formula & space group & system & functional & remark & result \\
\hline
AgAlSSe$_{3}$Zn$_{2}$ & Cm, No. 8 & - & PET-MAD-S 1.6 (machine-learned potential) & - & shear modulus (VRH average) 23.38 GPa; isotropic Young's modulus in the Voigt–Reuss–Hill (VRH) scheme 62.10 GPa; highest Gamma-point phonon wavenumber of the calculated cell 406.1 cm-1; formation energy referenced to the I-42m phases of AgZn$_{2}$AlSe$_{4}$ and AgZn$_{2}$AlS$_{4}$ 4.603 meV atom⁻¹; isotropic Poisson ratio (VRH) 0.328; longitudinal sound velocity v$_{l}$ (polycrystalline) 4.332 km s⁻¹ \\
Si3Ge7 & R3m & +1% biaxial strain in the (0001) plane & DFT (r2SCAN) & without LO-TO splitting & highest Γ-point phonon frequency 464 cm-1 \\
Cu2In4SbPTe4 & C222 & - & r²SCAN0 & - & calculated band gap 1.61 eV \\
BiCdCs & P4/nmm, No. 129 & applied [100]–[001] shear of +5.4% & DFT (r2SCAN) & - & lowest zone-center optical phonon frequency (negative if imaginary) 16.58 cm-1 \\
RhF3 & R-3c & - & DFT (r2SCAN) & - & bulk modulus B$_{0}$ 69 GPa \\
Zr6PtBiSb & P-6 & - & hybrid DFT (HSE06) & - & volume 22.2 Å³ per atom \\
Al$_{2}$C$_{4}$Ti$_{3}$V$_{3}$ & P-3m1, No. 164 & - & DFT-PBEsol & - & second-order elastic constant C$_{33}$ 340.0 GPa; second-order elastic constant C$_{44}$ 151.5 GPa; isotropic Poisson ratio (VRH) 0.185; longitudinal sound velocity v$_{l}$ (polycrystalline) 8.953 km s⁻¹; transverse elastic wave velocity in the polycrystal 5.567 km s⁻¹; elastic-constant Debye temperature T$_{D}$ 808.1 K \\
CsAlSe3 & Cc & - & B3LYP & - & lowest zone-center optical phonon frequency (negative if imaginary) 19.21 cm-1 \\
Al$_{2}$PtV & P4/mmm, No. 123 & - & DFT-PBEsol & - & lowest zone-center optical phonon frequency (negative if imaginary) 124.2 cm-1; ρ$_{ab}$ (phonon-limited, 300 K) 15.53 uOhm cm; phonon resistivity ρ$_{ph}$ parallel to c at T = 300 K 16.93 uOhm cm; electron-phonon interaction constant lambda 0.244; electronic MFP λ$_{e}$ (T = 300 K) 7.816 nm \\
CRb & Immm, No. 71 & - & DFT-PBEsol & - & formation energy 0.34 eV/atom \\
SrCO3 & C2/m & - & DFT-PBEsol & - & lowest zone-center optical phonon frequency (negative if imaginary) -26.37 cm-1 \\
AlO$_{3}$Y & Imma, No. 74 & - & r²SCAN+D3(BJ)-ATM & - & highest Gamma-point phonon wavenumber of the calculated cell 784.8 cm-1 \\